DFT results

At the r2SCAN level, Ba2Au3GaSn4 [P-4m2] shows a Bader partial charge averaged over Ba sites of 1.31 e, a Bader partial charge averaged over Au sites of -1.04 e, a Bader partial charge averaged over Ga sites of -0.13 e and a Bader partial charge averaged over Sn sites of 0.16 e. At the r2SCAN level, Zr9Mo4Si [P63/mmc] shows a maximum ρλ over the transport axes of 44.9 ×10⁻¹⁶ Ω m². According to r2SCAN, Sc₆SnSe₃S₂ [C2/m, no. 12] has an absorptive part of the interband relative permittivity at 3 eV of 5.7 and an absorptive part of the interband relative permittivity at 5 eV of 7.6. Experiment gives AgSbSe2 (Fm-3m) a band gap of 0.58 eV (298 K). At the HSE06 level, AgSbSe₂ [C2/c, no. 15] shows a calculated minimum direct band gap of 0.51 eV, a calculated E_g (with SOC) of 0.40 eV and a calculated lowest direct energy gap with spin–orbit effects of 0.50 eV. At the r2SCAN+rVV10 level, MgCl₂·6H₂O [C2/m, no. 12] shows a hydrostatic pressure coefficient of the energy gap of 118 meV/GPa, a calculated band gap volume deformation potential of -2.86 eV, a calculated logarithmic volume derivative of the minimum direct bandgap of -2.81 eV and a bulk modulus B of 24.2 GPa. According to r2SCAN, intermetallic VCoNi₂ [Amm2, no. 38] has a maximum ρλ over the transport axes of 27.8 ×10⁻¹⁶ Ω m². At the r2SCAN level, the sodium palladium uranium selenide Na₂Pd₂USe₄ [C2/m, no. 12] shows a calculated electronic band gap of 0.00 eV. At the r2SCAN level, SrPtGaAl2 [I4mm] shows a minimum platinum–aluminum bond distance d_min of 2.51 angstrom, a minimum platinum–gallium bond distance d_min of 2.58 angstrom and a minimum strontium–gallium bond distance d_min of 3.24 angstrom.